Simulation summary

Sc$_{3}$ZrIr$_{4}$ in R-3m, no. 166 by r2SCAN => electron occupation of the 3d subshell per scandium atom 1.8, occupied Sc 3d band center relative to the Fermi level -3.27 eV, electron occupation of the 4d subshell per zirconium atom 3.0, occupied Zr 4d band center relative to the Fermi level -3.72 eV, electron occupation of the 5d subshell per iridium atom 8.1, occupied Ir 5d band center relative to the Fermi level -3.40 eV
K$_{2}$CdI$_{2}$F$_{2}$ in I4/mmm, no. 139 by r2SCAN+rVV10 => enthalpy of formation -2.05 eV/atom
NbPd$_{6}$Sb in P4/mmm, no. 123 by r2SCAN => mean Bader atomic volume of niobium 12.6 Å³, mean Bader atomic volume of palladium 15.9 Å³, mean Bader atomic volume of antimony 18.3 Å³
Na$_{4}$Be(NH$_{2}$)$_{6}$ in Fdd2, no. 43 by r2SCAN => average volume per atom 9.1 Å3/atom
KLiZnS$_{2}$ in I-4m2, no. 119 by HSE06 => calculated smallest direct gap 3.72 eV, calculated band gap including spin-orbit coupling 3.67 eV
ZrTi$_{2}$TaN$_{4}$ in P2/m, no. 10 by r2SCAN => reflectivity (450 nm) 63 %, reflectivity (550 nm) 84 %, reflectivity (633 nm) 90 %, reflectivity (650 nm) 90 %
Zr$_{4}$Ni$_{7}$Ge$_{6}$ in Im-3m, no. 229 by r2SCAN => net magnetic moment μ 0.20 μ_B/atom
LaCuSi in P6$_{3}$/mmc, no. 194 by r2SCAN => enthalpy of formation -0.67 eV/atom
ZnC$_{4}$N$_{4}$H$_{2}$S$_{6}$ in Pbcn, no. 60 by r2SCAN+rVV10 => average net Bader charge per Zn atom 0.96 e, average net Bader charge per C atom 0.22 e, average net Bader charge per N atom -0.78 e, average net Bader charge per H atom 0.50 e, average net Bader charge per S atom 0.05 e
Cu$_{4}$GeP$_{10}$ in R3m, no. 160 by HSE06 => calculated smallest direct gap 1.44 eV, calculated band gap including spin-orbit coupling 0.71 eV
Cs$_{3}$KSb$_{2}$O$_{5}$ in Cm, no. 8 by r2SCAN+rVV10 => electron effective mass 1.70 mₑ
YAc$_{2}$MoO$_{6}$ in P2$_{1}$/c, no. 14 by r2SCAN+U => average volume per atom 15.0 Å3/atom
YTiTaIr$_{2}$ in I-4m2, no. 119 by r2SCAN => ratio of absorption cross-section to particle volume for a small sphere suspended in water at wavelengths of 400 to 700 nm 14 μm²/μm³, ratio of absorption cross-section to particle volume for a small sphere suspended in water at wavelengths of 700 to 1350 nm 6.3 μm²/μm³
W13Mo3 in Amm2 by r2SCAN => average net Bader charge per W atom -0.03 e, average net Bader charge per Mo atom 0.13 e
Ba(SCN)2 in C2/c by r2SCAN => electron m* at 5° relative to the a axis 1.3 mₑ, b-axis electron effective mass 3.1 mₑ, electron mass 5° off the ab-plane normal 3.5 mₑ
C$_{13}$H$_{18}$N$_{4}$O$_{3}$ in C2/c, no. 15 by r2SCAN+rVV10 => average net Bader charge per C atom 0.37 e, average net Bader charge per H atom 0.24 e, average net Bader charge per O atom -1.28 e, average net Bader charge per N atom -1.32 e
Bi$_{5}$Se$_{8}$ in F-43m, no. 216 by r2SCAN+rVV10 => reflectivity (450 nm) 45 %, reflectivity (550 nm) 37 %, reflectivity (633 nm) 36 %, reflectivity (650 nm) 35 %
RbPaSe$_{2}$Cl in P2$_{1}$/m, no. 11 by r2SCAN+rVV10 shifted to the HSE06 gap => zero-frequency electronic refractive index 2.02, high-frequency dielectric constant ε$_{∞}$ 4.09, optical constant n at 589 nm 2.12, long-wavelength refractive-index anisotropy 0.219, refractive-index anisotropy at 589 nm 0.271, energy at which direct absorption first reaches 1 per micrometre 2.42 eV
Sc6CO5 in C2/m by r2SCAN => λ at the reflectance dip 400 nm, R at the reflectance dip 4 %
PtCuZnAl in F-43m, no. 216 by r2SCAN => elastic modulus c$_{11}$ 178 GPa, elastic modulus c$_{12}$ 164 GPa, elastic modulus c$_{44}$ 91.1 GPa
Cu$_{4}$ZnAl in C2/m, no. 12 by r2SCAN => elastic modulus c$_{44}$ 107 GPa, elastic modulus c$_{55}$ 55.9 GPa, elastic modulus c$_{66}$ 106 GPa, elastic modulus c$_{15}$ 3.0 GPa, elastic modulus c$_{25}$ -1.5 GPa, elastic modulus c$_{35}$ 0.7 GPa
BaPdPtGa in R3m, no. 160 by r2SCAN => imaginary part of the dielectric constant due to interband transitions at 0.5 eV 89, imaginary part of the dielectric constant due to interband transitions at 0.75 eV 45, imaginary part of the dielectric constant due to interband transitions at 1 eV 28, imaginary part of the dielectric constant due to interband transitions at 1.25 eV 15, imaginary part of the dielectric constant due to interband transitions at 1.5 eV 11, imaginary part of the dielectric constant due to interband transitions at 2 eV 8.9
Hf$_{2}$RhAl$_{3}$ in R-3m, no. 166 by r2SCAN => imaginary part of the dielectric constant due to interband transitions at 0.5 eV 73, imaginary part of the dielectric constant due to interband transitions at 0.75 eV 43, imaginary part of the dielectric constant due to interband transitions at 1 eV 39, imaginary part of the dielectric constant due to interband transitions at 1.25 eV 30, imaginary part of the dielectric constant due to interband transitions at 1.5 eV 26, imaginary part of the dielectric constant due to interband transitions at 2 eV 18
Ca$_{2}$InBiN in P4/mmm, no. 123 by r2SCAN => reflectivity (450 nm) 56 %, reflectivity (550 nm) 51 %, reflectivity (633 nm) 51 %, reflectivity (650 nm) 50 %
Ca$_{3}$Au$_{8}$Sn$_{3}$ in C2/m, no. 12 by r2SCAN => maximum ρλ over the transport axes 25.6 ×10⁻¹⁶ Ω m²
Na4Ce3PuS8 in R-3m by HSE06 => calculated electronic band gap 2.78 eV
Nb$_{2}$Mn$_{3}$Co in P6$_{3}$/mmc, no. 194 by r2SCAN => magnitude of e²qQ/h at the Mn site 11.7 MHz, highest zero-field quadrupole resonance frequency of the Mn nuclei 3.29 MHz, V$_{zz}$(Co) -4.22 ×10²¹ V/m², η$_{Q}$(Co) 0.09, magnitude of e²qQ/h at the Co site 42.8 MHz, highest zero-field quadrupole resonance frequency of the Co nuclei 9.17 MHz
Zr6CoCu in I4/mmm by r2SCAN => width of the energy range where the principal components of Re ε differ in sign 0.00 eV, mean imaginary dielectric constant ε₂ due to interband transitions at wavelengths of 800 to 2500 nm 55
PtSn in Pnma, no. 62 by r2SCAN => imaginary part of the dielectric constant due to interband transitions at 0.5 eV 43, imaginary part of the dielectric constant due to interband transitions at 0.75 eV 29, imaginary part of the dielectric constant due to interband transitions at 1 eV 28, imaginary part of the dielectric constant due to interband transitions at 1.25 eV 26, imaginary part of the dielectric constant due to interband transitions at 1.5 eV 25, imaginary part of the dielectric constant due to interband transitions at 2 eV 29
K$_{2}$PtTe$_{3}$O$_{12}$ in R-3m, no. 166 by r2SCAN => m$_{e}$* (DOS) 0.57 mₑ, effective conduction band density of states (300 K) 1.1e+19 cm⁻³, gap to the next-higher conduction band 1.16 eV, m$_{h}$ 3.0 mₑ, density of states effective mass of holes 6.4 mₑ, effective valence band density of states (300 K) 4e+20 cm⁻³
NiZr2N2 in I4/mmm by r2SCAN => imaginary part of the dielectric constant due to interband transitions at 3 eV 8.8, imaginary part of the dielectric constant due to interband transitions at 5 eV 11
Cs$_{2}$YScTe$_{4}$ in P2/m, no. 10 by HSE06 => calculated electronic band gap 1.71 eV